DFT results

Formula, Symmetry, Theory, Remark, Heat of formation [eV/atom]
SnGeSb₄Se₄Te₄, Cm, DFT-LDA, doubtful: it includes the strain energy of another functional's geometry, -0.13